Calculated properties

compound; space group; system; functional; remark; step-edge dipole p_step per unit cell along the step (positive if the work function drops) [D]
TiN; Fm-3m, No. 225; step running along the [011] direction on the (100) facet, single-height step on vicinal (5 -1 1) with 7.4 Å wide terraces, no reconstruction, PBEsol lowest-energy edge at midpoint chemical potentials, minimum coordination number 3 at N, 0.5 extra N atoms per repeat unit with respect to the bulk and terraces; DFT (PBEsol); such dipoles came out smaller than the few measured ones; -0.614
Rh; Fm-3m, No. 225; non-close-packed step running along [11-2] on the (111) surface, non-reconstructed (132) vicinal slab, 1 ML step height, 5.3 Å terrace width; r2SCAN+rVV10 on rescaled PBEsol geometries; "run without spin, though a magnetic state lies lower; such dipoles came out smaller than the few measured ones"; 0.338